molybdenum monophosphide [P6̄m2], brittle cleavage parallel to the (101̄1) crystallographic plane, WC-type, cleaved between atomic layers 1.75 Å apart to give Mo- and P-terminated surfaces by r2SCAN (remark: r2SCAN probably overstates the clean faces' magnetism) → cleavage stress σ at an opening of 1.05 Å (unrelaxed) 23.7 GPa, cleavage stress σ at an opening of 1.4 Å (unrelaxed) 14.2 GPa, cleavage stress σ at an opening of 1.9 Å (unrelaxed) 6.43 GPa, cleavage stress σ at an opening of 2.6 Å (unrelaxed) 2.39 GPa, cleavage stress σ at an opening of 3.6 Å (unrelaxed) 0.65 GPa
Al6Re [Cmcm], interstitial N next to a vacancy of Al, vacancy on the 8e Al site, in a hole beside the vacant site by LAK + defect scattering theory (remark: not checked against measurements; only the initial slope, as a whole at.% may add far less; another form may be the real one) → direction-averaged residual resistivity per atomic percent in the dilute limit 95.6 μΩ cm per at.%
ruthenium monoaluminide [Pm3̄m], migration of the Br interstitial, highest saddle point for 3D diffusion, Br coordinated by 4 Ru and 4 Al, host Ru displaced from lattice sites by r2SCAN → partial charge on bromine from Bader analysis -0.83 e, Br Bader volume 16.6 Å³
CH₃CH(CH₃)NH on Co/Si-terminated CoSi₂(110) by rev-vdW-DF2 (remark: this method missed its lab check) → formation energy relative to CH₄(g), NH₃(g) and H₂(g) 0.64 eV
homogeneous gas reaction in which CoH(PF₃)₃ oxidatively adds NH₃ to afford CoH₂(NH₂)(PF₃)₃ by ωB97M-V//ωB97X-D3(BJ) (remark: this method missed its lab check on activation energies; a lower saddle may exist) → activation enthalpy at 298 K (from separated reactants, quintet path) 347.0 kJ/mol
low-cristobalite SiO₂(101) with 4.9 single silanol groups per square nanometre, reaction O-WCl4* + H2O2 → O-WCl3(OOH)* + HCl (co-reactant's ligand exchange; following O-H* + WCl5 → O-WCl4* + HCl; the grafted W is bonded to one O and one OH of the surface), slab model with a 1.63 nm² lateral cell by r2SCAN+rVV10 → zero-point energy correction to the adsorption energy before reaction 0.06 eV, zero-point correction to ΔE_rxn, from the separated reactants to the separated products -0.15 eV
a-Ga-Zn-O (cation ratio Ga:Zn = 1:1), O atom (neighbours Ga at 1.83 Å (which has 4 O), Zn at 1.92 Å (4 O), Zn at 2.00 Å (3 O); 3.23 Å from the defect) at an O vacancy (charge 0; the missing O was bonded to 4 Zn; nearest metals Zn at 1.8 Å, Zn at 1.8 Å, Zn at 1.9 Å, Zn at 3.0 Å and Ga at 3.3 Å) by r2SCAN (remark: such values missed their lab check; a learned potential made the glass) → electric quadrupole coupling constant C_Q of the O-17 nucleus 5.32 MHz, EFG asymmetry parameter η 0.42
CH3 adsorbed on Ru(0001) precovered with 2.9 CH2CHCH2 per nm², 1.02 nm² cell by rev-vdW-DF2 → Bader charge on the adsorbate (net) -0.33 e, change in work function due to adsorption -0.15 eV, top harmonic vibrational frequency of the adsorbed species 2779 cm⁻¹
interstitial O defect near the a-Al₂O₃/β-Ga₂O₃ interface with (2̄01) orientation, 4.2 Å into the β-Ga2O3 from interface 1, bonded to 2 O at charge +2, bonded to 3 Ga at charge -2 by HSE06 (remark: one site in one model; this method missed its lab check) → isotropic HFCC (17O) of the atom with the largest spin population, charge state -1 -45.1 MHz
gaseous Sn(OH)(iPr-amd), name: (N,N'-diisopropylacetamidinato)(hydroxo)tin by PBE0-D3(BJ)//ωB97X-D3(BJ) (remark: not checked against measurements) → first vertical ionization energy 7.55 eV, adiabatic ionization potential 7.11 eV
intergranular diffusion of B along the Σ5 (001) twist grain boundary of fcc Rh by r2SCAN (remark: this method missed its lab check; may depend on the cell's width) → energy of the segregated solute minus that at its most stable site in bulk Rh -0.95 eV
hydroxylated monoclinic ZrO₂(1̄11) with 2.3 singly coordinated (terminal) OH, 2.3 bridging OH and 2.3 H₂O per nm², reaction O-H* + SiH(NMe2)3 → O-SiH(NMe2)2* + HNMe2 (first ligand exchange), slab model with a 1.33 nm² lateral cell by rev-vdW-DF2//r2SCAN+rVV10 (remark: not checked against measurements) → adsorption energy before reaction (negative if bound) -0.71 eV, reaction energy ΔE, separated reactants → separated products -0.94 eV, reaction energy at the most stable site found, from separated reactants to separated products -1.16 eV, reaction energy excluding product desorption (separated reactants to adsorbed products) -1.38 eV, E_des of the gaseous product 0.44 eV
amorphous In-Ga-Zn oxide (In:Ga:Zn = 1:3:6), Zn atom (bonded to 4 O; to 5 O without the defect; 3.08 Å from the defect) at an O vacancy holding one H (charge -1; as H on metal; the missing O was bonded to 1 Ga and 3 Zn; nearest metals Zn at 1.7 Å, Ga at 1.8 Å, Zn at 2.1 Å, Zn at 2.1 Å and Ga at 3.4 Å) by HSE06 on r2SCAN geometries (remark: such values missed their lab check; a learned potential made the glass; it may ionize in a larger cell; metals trap two of the electrons, and in HSE06 such forms are almost never as stable as charge +1) → zinc-67 quadrupolar coupling C_Q 22.5 MHz
glassy Ga₂O₃, O atom (bonded to 2 Ga; 3.18 Å from the defect) at an O vacancy (charge +2; the missing O was bonded to 3 Ga; nearest metals Ga at 1.6 Å, Ga at 2.5 Å, Ga at 2.7 Å, Ga at 3.2 Å and Ga at 3.3 Å) by r2SCAN (remark: not checked against measurements; a learned potential made the glass; without the cell's charged background, about 0.2 eV higher per unit of positive charge; with the core hole its sign may differ) → initial-state chemical shift of the O 1s binding energy from its mean in the defect-free film -0.84 eV, initial-state ΔBE(O 1s) vs. the same atom without the defect -0.38 eV
a free-standing (001) film of 6 cation layers cut from monoclinic (P21/c) ZrO2, 2×1 cell, bare, doped with 2 In for Zr and 1 O vacancy per 54 Å² cell, dopants in the second cation layer by r2SCAN+rVV10 (remark: not checked against measurements) → mean bond-vector displacement upon doping in cation plane 1 from the face nearest the dopants 0.44 Å, mean bond-vector displacement upon doping in cation plane 2 from the face nearest the dopants 0.37 Å, mean bond-vector displacement upon doping in cation plane 3 from the face nearest the dopants 0.08 Å, mean bond-vector displacement upon doping in cation plane 4 from the face nearest the dopants 0.03 Å, mean bond-vector displacement upon doping in cation plane 5 from the face nearest the dopants 0.02 Å, mean bond-vector displacement upon doping in cation plane 6 from the face nearest the dopants 0.01 Å
CH₃CHCHC(CH₃)O* → CH₃CCHC(CH₃)O* + H* on the Al-terminated NiAl(100) surface by rev-vdW-DF2 (remark: not checked against measurements) → reaction energy with each species adsorbed separately 0.01 eV
Al2O3 on cation-terminated In0.5Ga0.5As(001), Ga atom (bonded to 1 F at 1.79 Å, 1 O at 1.89 Å and 2 As at 2.45 to 2.54 Å; bonded to the added F; 0.6 Å into the In0.5Ga0.5As from the interface) at a Ga dangling bond (backed by two As and one O) with added F (charge 0; 0.1 Å into the In0.5Ga0.5As from the interface) in a stack by HSE06 (remark: one small model of the interface; the alloy is an ordered stand-in) → Ga IAO charge (ground state) 0.77 e
hydrogen-terminated silicon (111) surface (one H per topmost atom) after uptake of 5.2 HCl per square nanometer, recoil ejection of SiHCl2 from the surface, 1.15 nm² cell, 0 K, one simulation of a 4.954 eV kick along the outward normal to the whole SiHCl₂ unit, which is anchored by 1 Si-Si bond and whose Si sits 2.82 Å below the top atom by r2SCAN molecular dynamics → restoring force on SiHCl₂ at 18.39 fs 2.04 eV/Å, restoring force on SiHCl₂ at 35.99 fs 2.11 eV/Å, restoring force on SiHCl₂ at 57.99 fs 1.96 eV/Å, restoring force on SiHCl₂ at 86.59 fs 1.77 eV/Å, restoring force on SiHCl₂ at 126.19 fs 1.62 eV/Å, restoring force on SiHCl₂ at 220.79 fs 0.03 eV/Å
a-Ga-Zn-O (cation ratio Ga:Zn = 5:1), Ga atom (bonded to 4 O at 1.85 to 1.87 Å), quenched sample no. 5, free of defects by r2SCAN (remark: such values missed their lab check; a learned potential made the glass) → ⁷¹Ga NMR quadrupolar coupling parameter C_Q -17.1 MHz, EFG asymmetry parameter η 0.43
heavily doped InGaZnO₄ (R3m) in which 1.4×10²¹ lead atoms per cm³ replace 11.1% of the gallium atoms, Ga and Zn on separate crystal planes, periodically arranged neutral dopants, cell fixed to the undoped r2SCAN one, spin-orbit interaction omitted by TASK on r2SCAN geometries (remark: not checked against measurements; the conduction band edge is ill-defined) → ΔE on doping (lowest sublevel of the split CB edge, majority spin) -1.423 eV, spectral weight of the lowest majority-spin level of the split conduction band minimum 44 %, shift of the second-lowest majority-spin component of the split CBM relative to the undoped CBM 0.630 eV, percentage spectral weight of the second-lowest split CBM level, majority-spin channel 55 %
beta-trisilicon tetranitride, Pd substitutional on Si (Pd_Si), charge 0, spin 1, about C1 symmetry, nucleus: Si with 4 N at 1.68 to 1.74 Å, 3.07 Å from the atom with the most spin by r2SCAN on HSE06 geometries (remark: the ground state is unsure) → local spin population from Voronoi analysis 0.011 electrons
Si(OEt)4 adsorbed on Ge(100)-(2×1), with one OH and one H on each dimer, and every OH on the same side of the row, 0.78 intact molecules per nm² by rev-vdW-DF2//r2SCAN+rVV10 (remark: not checked against measurements) → E_ad (negative values indicate attraction to the surface) -0.97 eV
the Σ3 (110) twist grain boundary in fcc Au by PBEsol (remark: not checked against measurements) → separation work 2.14 J m-2
bilayer of GaSe-type Ga2SeTe (Te-Ga-Ga-Se from the bottom) on SnSe2 midway between AbC AccA and AbC BaaB stacking, sites labeled bottom to top, uppercase for anions and lowercase for cations, strained to the same lattice parameter by rev-vdW-DF2 (remark: not checked against measurements; rough, as the gap is nearly or fully closed; sensitive to the choice of valence shells) → energy relative to AbC AccA stacking 27.43 meV per unit cell, interlayer spacing d (between the facing atomic planes) 3.325 Å
zinc-blende InP [F-43m], Cd on In's site next to Si on In's site, charge 0, Cs symmetry, local vibrational mode: the 7th highest of 8 found about its light atoms, in a phonon gap by r2SCAN (remark: further local modes may be missing) → KE(defect Si)/KE(mode) 0.27, mode KE fraction on one P at 2.32 Å from defect Si (higher of 2 values) 0.20, mode KE fraction on one P at 2.32 Å from defect Si (lower of 2 values) 0.16, mode KE fraction on one nearby In 0.06, kinetic energy distribution (KED) fraction for one phosphorus atom 2.31 Å from the defect's silicon 0.04, kinetic energy distribution (KED) fraction for one phosphorus atom 2.28 Å from the defect's silicon 0.03
c-indium sesquioxide, pair made of the O vacancy and a Si substitutional on In (V_O–Si_In), charge +3, C1 symmetry, local vibrational mode: the 3rd highest of 4, mainly a stretch of O-Si by r2SCAN (remark: its lab check passed, but had no case like this) → harmonic frequency 772 cm⁻¹, wavenumber ν̃ in the harmonic approximation (Si-30 replacing Si-28 on the defect's Si site) 767 cm⁻¹, harmonic LVM frequency with one ¹⁶O located 1.69 Å from the defect Si replaced by ¹⁸O 748 cm⁻¹
amorphous In-Ga-Zn-O (In:Ga:Zn = 4:2:3), O atom (of a hydroxyl; neighbours Zn at 1.98 Å (which has 4 O), In at 2.17 Å (5 O), In at 2.58 Å (5 O); H at 0.982 Å; 0.98 Å from the defect) at interstitial H (charge +1; as a hydroxyl; nearest metals Zn at 2.5 Å, In at 2.6 Å, In at 2.9 Å, In at 3.1 Å and Ga at 3.2 Å), 1 eV broadening, energies calibrated against the measured ZnO peak by LAK with a full core hole on r2SCAN geometries (remark: such values missed their lab check; a learned potential made the glass) → O K-edge absorption onset at a cross section of 0.25 Mb 533.29 eV, absorption-weighted mean photon energy ⟨E⟩ at the O K edge from 528 to 548 eV 539.13 eV, oxygen K-edge absorption peak energy (1st of 2 peaks) 534.9 eV, photon energy of O K-edge absorption peak 2 of 2 537.8 eV
amorphous In-Ga-Zn-O (In:Ga:Zn = 1:1:4), hydroxyl's H at interstitial H (charge +1) by HSE06 on r2SCAN geometries (remark: such values missed their lab check, which had only other elements; a learned potential made the glass; most sites include a lasting rearrangement of the glass) → mean magnitude of the nuclear quadrupole coupling constant C_Q of ²H over the 5 sites whose O is bonded to 3 Zn 0.240 MHz
a-In-Zn-O (cation ratio In:Zn = 2:1), In atom (neighbours O at 2.04, 2.12, 2.14 and 2.36 Å; H at 1.81 Å; nearest metal In at 3.09 Å; 1.81 Å from the defect) at an O vacancy holding one H (charge +1; as H on metal; the missing O was bonded to 3 In; nearest metals In at 2.0 Å, In at 2.3 Å, In at 2.4 Å, In at 3.1 Å and In at 3.2 Å) by HSE06 on r2SCAN geometries (remark: such values missed their lab check, which had only other elements; a learned potential made the glass; the structure isn't a minimum in HSE06) → ¹¹⁵In NQCC (C_Q) -187 MHz, EFG asymmetry parameter η 0.64
tungsten hemicarbide [P3̄1m], Ta substitutional on W (Ta_W) by r2SCAN → partial charge on tantalum from Bader analysis 1.41 e, atomic magnetic moment of tantalum 0 μ_B, Ω_rel 1.7 Å³, nearest Ta–C separation 2.14 Å
HfZrO4 [Pc], Pt on Hf's site, polar orthorhombic phase, Hf and Zr in alternate (001) planes, charge -1, spin 1/2, about C1 symmetry, nucleus: O with 2 Zr at 2.06 to 2.16 Å and 1 Hf at 2.10 Å, 2.63 Å from the atom with the most spin by HSE06 → p-orbital spin population in the atom's PAW sphere 0.033 electrons
zinc-blende GaP [F-43m], interstitial Pd by DD-RSH-CAM (remark: this charge state isn't settled) → r_min(Pd–P), charge state q = +2 2.35 Å